HISS gives oxygen vacancy with incorporated chlorine near the interface of amorphous SiO2 on amorphous InGaZnO4, model 2 (1.7 Å into the a-SiO2 from interface 1) (remark: one site in one model; a nearby site is lower; a lower state of another sort isn't counted; includes a wider rearrangement of the stack; not checked against measurements) a Cl binding energy at fixed charge state q = +1 (free-atom reference, positive = bound) of 4.77 eV.
r2SCAN predicts that an O vacancy with added Cl near the interface of amorphous HfO2 on amorphous In2O3 (0.6 Å into the amorphous In2O3 from interface 1) (remark: one site in one model; a lower structure may be missing; not checked against measurements) has an energy gain on capture of a free Cl atom (positive if bound), Fermi level at the a-In2O3 valence band maximum of 1.53 eV, a dissociation energy for release of a free Cl atom, EF at midgap of a-In2O3 of 2.09 eV and a chlorine binding energy (positive when bound, relative to the free atom) for EF at the bottom of the conduction band of amorphous In2O3 of 2.65 eV.